{"compound": "clean Ru(0001) surface", "system": "reaction HfCp2Cl2 → C10H9Cl2Hf* + H* (by C-H scission; HfCp2Cl2 = dichlorobis(cyclopentadienyl)hafnium) at a full inhibitor layer of acetic acid (bound by AcOH → C2H3O2* + ½ H2; 7.6 per nm²), less one molecule per cell,, 1.57 nm² slab cell, gas phase at 10 Pa", "method": "transition-state theory on r²SCAN+rVV10", "remark": "not checked against measurements; assumes that the H is carried off; with estimated vibrations", "log10 of the site-normalized net reaction rate in s⁻¹ at 150 °C, with competing channels neglected": -23.7, "log10 of the site-normalized net reaction rate in s⁻¹ at 250 °C, with competing channels neglected": -19.5, "log10 of the site-normalized net reaction rate in s⁻¹ at 350 °C, with competing channels neglected": -16.6}
{"compound": "bare Cu(111)", "system": "reaction [C6H6N]* + TaCl5 → Cl* + [C6H6N]TaCl4 at a full inhibitor layer of aniline (bound by aniline → C6H6N* + ½ H2; 5.4 per nm²), less one molecule per cell,, 1.48 nm² cell, gas at 10 Pa", "method": "transition-state theory on r²SCAN+rVV10", "remark": "not checked against measurements; a higher saddle may lie on the way; a lower path may exist; an unconfirmed saddle; with estimated vibrations", "log10 of the site-normalized net reaction rate in s⁻¹ at 250 °C, with competing channels neglected": -17.3, "log10 of the site-normalized net reaction rate in s⁻¹ at 400 °C, with competing channels neglected": -13.5, "log10 of the site-normalized net reaction rate in s⁻¹ at 550 °C, with competing channels neglected": -11.0}
{"compound": "amorphous HfO2 with 6.7 OH per nm²", "system": "reaction [C4H9O3P]H* + Hf(NEtMe)4 → [C4H9O3P]Hf(NEtMe)3* + HNEtMe (Hf(NEtMe)4 = tetrakis(ethylmethylamido)hafnium) at a full inhibitor layer of butylphosphonic acid (bound by BuPO3H2 + OH* → PC4H10O3* + H2O; 3.3 per nm²), less one molecule per cell,, 1.19 nm² cell, gas at 10 Pa", "method": "transition-state theory on optB88-vdW//r²SCAN+rVV10", "remark": "not checked against measurements; an unconfirmed saddle; one patch of a glass that a learned potential made; other bonds change too; the separated products may be too high; with estimated vibrations", "log10 of the site-normalized net reaction rate in s⁻¹ at 150 °C, with competing channels neglected": 2.6, "log10 of the site-normalized net reaction rate in s⁻¹ at 250 °C, with competing channels neglected": 3.7, "log10 of the site-normalized net reaction rate in s⁻¹ at 350 °C, with competing channels neglected": 2.7}
{"compound": "amorphous Al2O3 with 7.2 OH/nm²", "system": "reaction C6H5S* + H2 → PhSH + H* at a full inhibitor layer of benzenethiol (bound by PhSH + OH* → C6H5S* + H2O; 2.7 per nm²), 1.11 nm² slab cell, gas phase at 10 Pa", "method": "transition-state theory on ωB97M-V//r²SCAN+rVV10", "remark": "r2SCAN+rVV10 missed its lab check on layers' densities and losses; a higher saddle may lie on the way; includes a surface proton's move; one patch of a glass that a learned potential made; other bonds change too; the loss may only thin the layer; the reference surface relaxed to a lower form; the slab has a lower form", "log10 of the site-normalized net reaction rate in s⁻¹ at 150 °C, with competing channels neglected": -14.8, "log10 of the site-normalized net reaction rate in s⁻¹ at 250 °C, with competing channels neglected": -11.5, "log10 of the site-normalized net reaction rate in s⁻¹ at 350 °C, with competing channels neglected": -9.3, "log10 of the site-normalized net reaction rate in s⁻¹ at 450 °C, with competing channels neglected": -7.7}
{"compound": "amorphous SiO2 with 4.1 OH per nm²", "system": "reaction O-H* + MoCp2H2 → O-MoH(C5H5)2* + H2 (MoCp2H2 = bis(cyclopentadienyl)dihydridomolybdenum) at a full inhibitor layer of bis(dimethylamino)dimethylsilane (bound by SiMe2(NMe2)2 + H* → SiC4H12N* + C2H7N; 2.1 per nm²), less one molecule per cell,, 1.45 nm² cell, gas at 10 Pa", "method": "transition-state theory on r²SCAN+rVV10", "remark": "not checked against measurements; a spectator ligand has slipped on or left its metal; includes a rearrangement of the surface; one patch of a glass that a learned potential made; the reference layer relaxed to a lower form; the slab has a lower form; with estimated vibrations", "log10 of the site-normalized net reaction rate in s⁻¹ at 150 °C, with competing channels neglected": -23.5, "log10 of the site-normalized net reaction rate in s⁻¹ at 250 °C, with competing channels neglected": -19.1, "log10 of the site-normalized net reaction rate in s⁻¹ at 350 °C, with competing channels neglected": -16.1}
{"compound": "clean W(110) surface", "system": "reaction [C4H10O3P]H* + Hf(NMe2)4 → [C4H10O3P]Hf(NMe2)3* + HNMe2 (Hf(NMe2)4 = tetrakis(dimethylamido)hafnium) at a full inhibitor layer of butylphosphonic acid (bound by BuPO3H2 → PC4H10O3* + ½ H2; 5.4 per nm²), 1.48 nm² slab cell, gas phase at 10 Pa", "method": "transition-state theory on rev-vdW-DF2//r²SCAN+rVV10", "remark": "not checked against measurements; from a constrained structure, not a true saddle; the final products' energy is unknown; with estimated vibrations", "log10 of the site-normalized net reaction rate in s⁻¹ at 150 °C, with competing channels neglected": -61.6, "log10 of the site-normalized net reaction rate in s⁻¹ at 250 °C, with competing channels neglected": -51.2, "log10 of the site-normalized net reaction rate in s⁻¹ at 350 °C, with competing channels neglected": -44.0}
{"compound": "clean Mo(110) surface", "system": "reaction Ru(tmm)(CO)3 → Ru(tmm)(CO)2* + CO* (Ru(tmm)(CO)3 = tricarbonyl(trimethylenemethane)ruthenium) at a full inhibitor layer of acetylacetone (enol) (bound by Hacac → C5H7O2* + ½ H2; 3.3 per nm²), 1.54 nm² slab cell, gas phase at 10 Pa", "method": "transition-state theory on rev-vdW-DF2//r²SCAN+rVV10", "remark": "not checked against measurements; a higher saddle may lie on the way; an unconfirmed saddle; with estimated vibrations", "log10 of the site-normalized net reaction rate in s⁻¹ at 150 °C, with competing channels neglected": -31.6, "log10 of the site-normalized net reaction rate in s⁻¹ at 250 °C, with competing channels neglected": -26.1, "log10 of the site-normalized net reaction rate in s⁻¹ at 350 °C, with competing channels neglected": -22.3}
{"compound": "amorphous Si3N4 with 4.3 NH2 and 4.3 NH per nm²", "system": "reaction N-H* + MoCl5 → N-MoCl4* + HCl at a full inhibitor layer of 1,2,4-triazole (bound by triazole + NH2* → C2H2N3* + NH3; 3.4 per nm²), 1.16 nm² cell, gas at 10 Pa", "method": "transition-state theory on HSE06-D3(BJ)//r²SCAN+rVV10", "remark": "not checked against measurements; its edge-sharing tetrahedra may be unusually reactive; one patch of a glass that a learned potential made; the slab has a lower form; with estimated vibrations", "log10 of the site-normalized net reaction rate in s⁻¹ at 250 °C, with competing channels neglected": -15.9, "log10 of the site-normalized net reaction rate in s⁻¹ at 400 °C, with competing channels neglected": -12.7, "log10 of the site-normalized net reaction rate in s⁻¹ at 550 °C, with competing channels neglected": -10.8}